Simulation summary

* Ni23Ge6Se4 [No. 8]: r2SCAN+rVV10 largest atomic moment 0.17 μB, magnetisation 0.00 T, size of the spin polarisation at Fermi level 2 %
* Hf6O14C [No. 2]: r²SCAN net moment 0.00 μB per atom
* CaTh4As6O24 [No. 119]: r²SCAN net moment 0.00 μB per atom
* VTe4 [P4/mcc], (110) surface: HSE06, as a correction to r2SCAN+rVV10 ionisation energy by HSE06 4.57 eV, electron affinity by HSE06 4.34 eV